The (0001) face of Mo2Nb2V3 in R-3m (12.5-Å-thick slab) was studied in GGA-PBEsol, where its surface energy per unit area equals 3.06 J m-2.
The (010) face of AuCsS in Cmcm (8.4-Å-thick slab) was studied in MS2 (remark: doubtful: it includes the strain energy of another functional's geometry), where its surface energy per unit area equals 0.20 J m-2.
Within GGA-PBEsol, the (010) surface of RuBiSb in P21/c (6.8 Å film) is found to have a surface energy per unit area of 1.12 J m-2.
The (001) face of Se3Sn2 in Pnma (21.4-Å-thick slab) was studied in PET-OMAD-S (machine-learned potential), where its surface energy per unit area equals 0.11 J m-2.